triclinic Lu2CuS2O14Te2(0 1 -1) (P-1), outermost layer O, subsurface O, half a plane of S, O, O and Lu | DFT-r2SCAN | γ_surf 0.51 J/m2
Ba2GaBiP (P21/m), (10-1) surface, ending in Bi over Ba | r2SCAN+rVV10 | γ_surf 0.45 J/m2
ZnTi3N2 (P63/mmc), (10-10) surface, ending in 0.5 Zn (out of ZnTi) over Ti (out of TiN), N (out of TiN), Zn0.5Ti (out of ZnTi) and TiN | DFT-r2SCAN | γ_surf 1.71 J/m2
tetragonal Ca-La-Mg compound CaLaMg(1 0 0) (P4/nmm), outermost layer half a plane of CaLaMg, subsurface CaLaMg | DFT-r2SCAN | γ_surf 0.74 J/m2
hexagonal Mg-In compound Mg3In(10-10) (P63/mmc), outermost layer 2 Mg, subsurface MgIn | DFT-r2SCAN | γ_surf 0.63 J/m2
monoclinic AlH2P3O10·2H2O(1 0 0) (P2/c), outermost layer H, subsurface half a plane of O, H, H, half a plane of O and P | r2SCAN+rVV10 | γ_surf 0.32 J/m2
L21 AlCu2Sc(1 1 0), outermost layer AlCu2Sc, subsurface AlCu2Sc | DFT-r2SCAN | γ_surf 1.60 J/m2
orthorhombic lanthanum palladium germanide (La3Pd4Ge4) (Immm), (1 0 0)-oriented surface, outermost layer La3Pd4Ge4, subsurface La3Pd4Ge4 | DFT-r2SCAN | γ_surf 1.30 J/m2